magnesium cadmium beryllium sulfide (MgCdBe2S4) [P2_1], carriers: electrons by DFT-HSE06 → minimum eigenvalue of the electron effective mass tensor at the HSE06 level 0.29 m0, largest principal electron effective mass (HSE06) 0.45 m0, assured conduction-band density of states effective mass at the HSE06 level 0.35 m0, HSE06 Fermi surface complexity factor for electrons 0.9, assured n-type complexity factor calculated with the HSE06 hybrid functional 0.9, min[E_CB2(k) − E_CB1(k)] for k near the CBM (HSE06) 0.42 eV
Tl2GeO3 [C2/c], carriers: electrons by DFT-HSE06 → minimum eigenvalue of the electron effective mass tensor at the HSE06 level 0.46 m0, largest principal electron effective mass (HSE06) 0.72 m0, assured conduction-band density of states effective mass at the HSE06 level 0.56 m0, HSE06 Fermi surface complexity factor for electrons 1.2, assured n-type complexity factor calculated with the HSE06 hybrid functional 1, min[E_CB2(k) − E_CB1(k)] for k near the CBM (HSE06) 0.02 eV
alpha-SrHPO4 [P-1], carriers: electrons by DFT-HSE06 → minimum eigenvalue of the electron effective mass tensor at the HSE06 level 0.47 m0, largest principal electron effective mass (HSE06) 0.51 m0, assured conduction-band density of states effective mass at the HSE06 level 0.49 m0, HSE06 Fermi surface complexity factor for electrons 1, assured n-type complexity factor calculated with the HSE06 hybrid functional 1, min[E_CB2(k) − E_CB1(k)] for k near the CBM (HSE06) 1.62 eV
strontium erbium telluride (SrEr2Te4) [R-3m], carriers: electrons by DFT-HSE06 (remark: without spin-orbit coupling) → minimum eigenvalue of the electron effective mass tensor at the HSE06 level 0.38 m0, largest principal electron effective mass (HSE06) 0.64 m0, assured conduction-band density of states effective mass at the HSE06 level 1.23 m0, HSE06 Fermi surface complexity factor for electrons 4.7, assured n-type complexity factor calculated with the HSE06 hybrid functional 4.7, min[E_CB2(k) − E_CB1(k)] for k near the CBM (HSE06) 0.62 eV